[PBEsol on rescaled r2SCAN geometries] Si3N4 (P63/m), cleavage fracture along a (10-10) sheet of H_i defects, β-Si3N4 prototype, Γ_H = 9.06 nm⁻² or 2 per primitive cell of the fracture plane, cell charge q = 0, fracture through the 1.24 Å interlayer gap, two Si-terminated faces (remark: not checked against measurements; may be of another magnetic state; the guest affects this cut only indirectly): change in the rigid work of separation per H atom (from the pure crystal's) = 0.01 eV, peak traction (in rigid separation, estimated at r2SCAN's peak opening) = 53.8 GPa, relative change in the peak traction (from the pure crystal's, estimated at r2SCAN's peak opening) = 0.0 %